Calculations on orthorhombic Al6CuMn5 (Cmmm, No. 65) with r2SCAN yield an electrons per atom (filled shells, Mn 3d) of 5.8, a band centre from the Fermi level (filled shells, Mn 3d) of -2.47 eV, an electrons per atom (filled shells, Cu 3d) of 9.7, a band centre from the Fermi level (filled shells, Cu 3d) of -3.87 eV, an electrons per atom (filled shells, Al 3p) of 2.5 and a band centre from the Fermi level (filled shells, Al 3p) of -3.86 eV.

With r2SCAN+rVV10, we obtain for monoclinic In2MoO10Te2 (P21/c, No. 14) an electrons per atom (filled shells, In 5s) of 0.5, a band centre from the valence band top (filled shells, In 5s) of -5.43 eV, an electrons per atom (filled shells, In 5p) of 0.7, a band centre from the valence band top (filled shells, In 5p) of -3.86 eV, an electrons per atom (filled shells, Mo 4d) of 3.4 and a band centre from the valence band top (filled shells, Mo 4d) of -4.22 eV.

With r2SCAN+rVV10, we obtain for monoclinic Y2CeRb3Te6 (C2/m, No. 12) an electrons per atom (filled shells, Rb 4p) of 6.0, a band centre from the valence band top (filled shells, Rb 4p) of -11.71 eV, an electrons per atom (filled shells, Ce 5d) of 1.8, an electrons per atom (filled shells, Ce 4f) of 1.2, a band centre from the valence band top (filled shells, Ce 4f) of -0.16 eV and an electrons per atom (filled shells, Y 4d) of 1.8.

Calculations on orthorhombic Pd2BaGe3 (Cmcm, No. 63) with r2SCAN yield an electrons per atom (filled shells, Ba 5p) of 6.0, a band centre from the Fermi level (filled shells, Ba 5p) of -13.28 eV, an electrons per atom (filled shells, Pd 4d) of 9.3, a band centre from the Fermi level (filled shells, Pd 4d) of -3.32 eV, an electrons per atom (filled shells, Ge 4s) of 1.5 and a band centre from the Fermi level (filled shells, Ge 4s) of -8.37 eV.

Calculations on Ti6MoFe5 (Cmmm) with r2SCAN yield an electrons per atom (filled shells, Ti 3d) of 2.9, a band centre from the Fermi level (filled shells, Ti 3d) of -1.79 eV, an electrons per atom (filled shells, Mo 4d) of 5.6, a band centre from the Fermi level (filled shells, Mo 4d) of -1.77 eV, an electrons per atom (filled shells, Fe 3d) of 6.9 and a band centre from the Fermi level (filled shells, Fe 3d) of -1.95 eV.

With r2SCAN, we obtain for tetragonal Au4Pd2Sr (I4/mmm, No. 139) an electrons per atom (filled shells, Pd 4d) of 9.5, a band centre from the Fermi level (filled shells, Pd 4d) of -2.10 eV, an electrons per atom (filled shells, Au 5d) of 9.8 and a band centre from the Fermi level (filled shells, Au 5d) of -4.16 eV.

Calculations on monoclinic BiAcCs2Se4 (P2/m, No. 10) with r2SCAN+rVV10 yield an electrons per atom (filled shells, Cs 5p) of 6.0, a band centre from the valence band top (filled shells, Cs 5p) of -8.01 eV, an electrons per atom (filled shells, Bi 6s) of 2.0, a band centre from the valence band top (filled shells, Bi 6s) of -9.66 eV, an electrons per atom (filled shells, Bi 6p) of 2.2 and an electrons per atom (filled shells, Ac 6d) of 1.8.

With r2SCAN, we obtain for Ba3LaCd4 (P4/mmm) an electrons per atom (filled shells, Cd 4d) of 10 and a band centre from the Fermi level (filled shells, Cd 4d) of -8.93 eV.